Calculated properties

crystal  space group  case  theory  remark  result
amorphous MoO₃ with 4.1 OH/nm² (model of the native oxide on Mo)  -  dichlorobis(cyclopentadienyl)hafnium adsorbed, 1.46 nm² cell  transition-state theory on r2SCAN+rVV10  not checked against measurements; one patch of a glass that a learned potential made  kB T² d ln k_des/dT for molecular desorption at 250 °C 0.94 eV; log₁₀ of the Arrhenius prefactor for desorption of the intact molecule, in s⁻¹, at 250 °C 18.4; log10 of the rate coefficient for molecular desorption in s⁻¹ at 150 °C 7.2; log10 of the rate coefficient for molecular desorption in s⁻¹ at 250 °C 9.3; log10 of the rate coefficient for molecular desorption in s⁻¹ at 350 °C 10.8; log10 of the rate coefficient for molecular desorption in s⁻¹ at 450 °C 11.8
free pair of neutral aluminum and ruthenium atoms  -  lowest electronic state found, relative to the separate atoms  scalar-relativistic r2SCAN  not checked against measurements  interaction energy at a separation of 1.1 Å 59.07 eV; interaction energy at a separation of 1.2 Å 36.76 eV; interaction energy at a separation of 1.3 Å 22.78 eV; interaction energy at a separation of 1.4 Å 13.49 eV; interaction energy at a separation of 1.5 Å 7.444 eV; interaction energy at a separation of 1.6 Å 3.554 eV
α-Al₂O₃  -  oxygen-site vacancy complexed with a carbon-for-aluminum substitution (V_O–C_Al), charge +3  r²SCAN  -  O Bader charge (one atom, 3.6 Å from the defect center) -1.67 e; Al Bader charge (one atom, 4.2 Å from the defect center) 2.48 e; average Bader charge of 2 O atoms 4.3 Å from the defect center -1.69 e; O Bader charge (one atom, 4.5 Å from the defect center) -1.69 e; Al Bader charge (one atom, 4.5 Å from the defect center) 2.49 e
substrate-free ZrO₂ film 6 cation layers thick, cut parallel to the (001) plane of the tetragonal P42/nmc crystal  -  indexed on a 3.6 × 3.6 × 5.2 Å cell, with 2 × (O replaced by NH) on each face per 26 Å² cell  LDA on r2SCAN+rVV10 geometries  not checked against measurements  specific surface energy (mean of both faces, relative to the crystal and free NH3 and H2O at 0 K) 2.90 J/m2; energy with respect to the bulk monoclinic (P21/c) phase and isolated NH₃ and H₂O molecules at 0 K 835.1 meV per cation; polymorph energy of the bulk from which the slab was cut, measured from the monoclinic (P21/c) bulk 54.7 meV per cation; surface functionalization energy per O replaced by NH (from the bare film, reactant NH₃, byproduct H₂O, negative if downhill) 0.999 eV
Hf substituting for one Ni atom at a depth of 4.0 Å in Ni/Si-terminated NiSi(111)  -  axes b < a < c  BEEF-vdW on rescaled rev-vdW-DF2 geometries  the same calculation in rev-vdW-DF2 missed its lab check on pure metals; metastable, as a structure with a displaced host atom lies lower  substitution energy ΔE_sub (Hf source: solid Hf, Ni sink: bulk ferromagnetic Ni) 1.82 eV
Y dopant on the Zr site at the 180° (010) domain wall in orthorhombic Pca2_1 ZrO₂  -  with the tetragonal pattern kept and the polar layers in register, charge -1, defect at (0, 0, 0) of the non-polar parent's cell, one defect per 54 Å² of wall, wall moving with oxygen staying in its cation tetrahedron  r2SCAN+rVV10  not checked against measurements; uncorrected for its images' field, which can attract the wall  Eb (wall step through the defect, easier direction) 0.090 eV; migration barrier for the domain-wall step through the defect, harder direction 0.229 eV; overall DW propagation barrier across the defect site (easier direction) 0.256 eV; overall energy barrier for the domain wall to pass the defect, harder direction 0.303 eV
polar orthorhombic (Pca21) Hf0.5Zr0.5O2 with Ti on 6.25% of the cation sites  -  (111) film at -3% biaxial strain, one quasi-random Hf15Zr15Ti2O64 cell, single domain, axis 1 the long one and 3 along the polarization as counted from fluorite  GGA-PBEsol  not checked against measurements  substrate-clamped piezoelectric constant d33,f in the out-of-plane direction -3.36 pm/V
beta-Ga₂O₃  C2/m  native gallium interstitial (Gaᵢ), charge +3, on the Ga site with 6 O at 1.94 to 2.08 Å, atom: O with 4 Ga at 1.87 to 2.18 Å, 1.9 Å from the defect  PBEsol ΔSCF on r2SCAN geometries  such values missed their lab check  oxygen 1s core-electron binding energy minus its value at the same site in the defect-free lattice 1.28 eV; O 1s core-level binding energy shift relative to the average over O sites in the perfect crystal 1.39 eV
a free-standing (100) film of 6 cation layers cut from rutile (P42/mnm) SnO2  -  at -2% biaxial strain, bare  HSE06 on r2SCAN+rVV10 geometries  this method missed its lab check; the k-mesh can miss a band edge  bulk-referenced ionization potential (average of the two surfaces) 9.41 eV
amorphous-phase InGaZnO₄  -  Zn atom (bonded to 5 O; 3.90 Å from the defect) at interstitial H (charge -1; as a hydroxyl; nearest metals Zn at 2.2 Å, Ga at 2.4 Å, Ga at 2.6 Å, In at 2.7 Å and Ga at 3.1 Å)  r²SCAN  such values missed their lab check; a learned potential made the glass; the structure isn't a minimum in HSE06; metals trap two of the electrons, and in HSE06 such forms are almost never as stable as charge +1; includes a lasting rearrangement of the glass  zinc-67 quadrupolar coupling C_Q 10.5 MHz; quadrupole asymmetry parameter η 0.32
Sr substituting for Hf paired with an O vacancy at the 180° domain wall on (010) in polar orthorhombic (Pca2₁) Hf₀.₅Zr₀.₅O₂  -  with the tetragonal pattern kept and the polar layers in register, cations ordered in planes that alternate along c, charge 0, defect at (0, 0, 0) and (0.25, -0.25, 0.25) of the non-polar parent's cell, 3-fold O site, one defect per 53 Å² of wall  r2SCAN on r2SCAN+rVV10 geometries  not checked against measurements; the defect partly reverses its neighbours; the defect changes its form as the wall passes; a layer can be half reversed, so the wall's places are only nominal; the wall slides freely from some places; a lower form on the path isn't counted  defect binding energy at the domain wall, where positive values favour binding 0.459 eV
HCl-covered hydroxylated monoclinic HfO₂(-111) (terminal OH 2.3 nm⁻², bridging OH 2.3 nm⁻², HCl 0.8 nm⁻²)  -  1.31 nm² cell  rev-vdW-DF2//r2SCAN+rVV10  -  vacuum level offset between the modified and unmodified surfaces (modified minus unmodified), referenced to the bulk-like region of the slab 0.23 eV
an isolated pair of neutral Mo and Bi atoms  -  lowest electronic state found, relative to the separate atoms  scalar-relativistic Hartree-Fock  not checked against measurements; lacks spin-orbit coupling, which matters here  interaction energy at a separation of 2 Å 7.138 eV; interaction energy at a separation of 2.2 Å 3.049 eV; interaction energy at a separation of 2.4 Å 1.113 eV
the third transition state in the aqueous cleavage of the Ge-Si bond of GeH(OH)2-SiH3 (a cluster model of SiGe) by OH⁻  -  3 further explicit waters, etchant at 1 mol/L, associative path; at this point: H transfer  ωB97M-V/SMD//B3LYP-D4  -  intrinsic atomic orbital partial charge on the central germanium atom 1.46 e; intrinsic atomic orbital (IAO) charge of the departing silicon -0.03 e
Pt  Fm-3m  free-standing wire, 1.26 nm across and running along [110],, 23 atoms per repeat, 300 K, current along the wire  GGA-PBEsol  not checked against measurements  ballistic conductance 22.8 G₀; ballistic conductance normalised to cross-sectional area 1.42 ×10¹⁵ S/m²; ballistic conductance per unit area normalised by its bulk value 0.663; fraction of bulk conductivity at the same constant scattering time 0.521
amorphous Si₃N₄ with 4.3×10¹⁴ cm⁻² NH₂ and 4.3×10¹⁴ cm⁻² NH  -  reaction RuO4 → RuO4* (in which the surface's Si-N bond parts) at a full inhibitor layer of CF3COOH (bound by CF3COOH + NH2* → C2O2F3* + NH3; 3.4 per nm²), 1.16 nm² cell, gas at 10 Pa  transition-state theory on rev-vdW-DF2//r2SCAN+rVV10  not checked against measurements; from a constrained structure, not a true saddle; its edge-sharing tetrahedra may be unusually reactive; one patch of a glass that a learned potential made; the final products' energy is unknown; the slab has a lower form; with estimated vibrations  log10(r_net / s⁻¹) per site at 150 °C, competing reactions neglected -38.6; log10(r_net / s⁻¹) per site at 250 °C, competing reactions neglected -31.1; log10(r_net / s⁻¹) per site at 350 °C, competing reactions neglected -25.9
a-In-Ga-O (cation ratio In:Ga = 3:1)  -  O atom (bonded to 4 In at 2.09 to 2.46 Å), defect-free, quenched sample 2  r²SCAN  such values missed their lab check; a learned potential made the glass  oxygen-17 quadrupolar coupling C_Q 1.33 MHz; quadrupole asymmetry parameter η 0.66
quartz (SiO₂)  P3₂21  tin-for-silicon substitution complexed with a carbon-for-silicon substitution (Sn_Si–C_Si), charge +1, spin 1/2, about C1 symmetry  HSE  -  net spin magnetization summed over all C sites 0.00 electrons; net spin magnetization summed over all O sites 1.00 electrons; net spin magnetization summed over all Si sites 0.00 electrons; net spin magnetization summed over all Sn sites 0.00 electrons
4H-SiC  P63mc  interstitial C next to interstitial O, 4H polytype, charge +2, on the C site with 4 Si at 1.88 to 1.90 Å, atom: Si with 1 O at 1.67 Å and 3 C at 1.83 to 1.87 Å, 1.7 Å from the defect  r²SCAN  -  Si Bader charge q (ground state) 2.84 e; Bader charge difference Δq of Si (defective minus pristine crystal) 0.11 e
the aqueous cleavage of the Ge-H bond of Ge(GeH3)2(SiH3)-H (a cluster model of SiGe) by water  -  3 further explicit waters, in pure water, direct path with no adduct  LC-ωPBE-D3(BJ)/SMD//B3LYP-D4  this method missed its lab check; the change with temperature is unreliable; ωB97M-V's barriers for Ge and SiGe are far above those from measured etch rates  log10 of the per-bond transition state theory rate in s⁻¹ at 80 °C in pure H2O -17.8; log10 of the per-bond transition state theory rate in s⁻¹ at 160 °C in pure H2O -13.8
amorphous RuO₂ film on Ru(0001) bearing 3.8 OH/nm² (model of the native oxide on Ru)  -  reaction [C2H3O2]* + MoCl5 → Cl* + [C2H3O2]MoCl4* at a full inhibitor layer of acetic acid (bound by AcOH + OH* → C2H3O2* + H2O; 3.8 per nm²), less one molecule per cell,, 1.57 nm² cell, gas at 10 Pa  transition-state theory on r2SCAN+rVV10  not checked against measurements; one patch of a glass that a learned potential made; other bonds change too; the product can fall back, so it assumes a further step that takes 1 s; the reference layer relaxed to a lower form; with estimated vibrations  log10(r_net / s⁻¹) per site at 250 °C, competing reactions neglected 4.1; log10(r_net / s⁻¹) per site at 400 °C, competing reactions neglected 3.2; log10(r_net / s⁻¹) per site at 550 °C, competing reactions neglected 0.0
elementary step star-C4(ads) → CCC(ads) + C(ads) on the Si termination of Mo₃Si(110)  -  star-C4: three bare carbon atoms around a fourth  r2SCAN+rVV10//rev-vdW-DF2  not checked against measurements; the surface itself rearranges  reaction energy at infinite separation of the adsorbed species -0.57 eV
an isolated pair of neutral Zn and Ir atoms  -  lowest electronic state found, relative to the separate atoms  scalar-relativistic ωB97M-V  not checked against measurements; lacks spin-orbit coupling, which matters here  interaction energy at a separation of 1.6 Å 10.48 eV; interaction energy at a separation of 1.8 Å 3.172 eV; interaction energy at a separation of 2 Å 0.349 eV; interaction energy at a separation of 2.2 Å -0.499 eV
Al₂O₃-covered, arsenic-terminated In₀.₅Ga₀.₅As(001)  -  Ga atom (bonded to 4 As at 2.47 to 2.59 Å; 2.6 Å into the In0.5Ga0.5As from the interface) in a stack  HSE06 ΔSCF  atoms' shifts narrowly missed their lab check; one small model of the interface; the alloy is an ordered stand-in  Ga 2p XPS peak shift toward higher binding energy from the average position inside the In₀.₅Ga₀.₅As 0.06 eV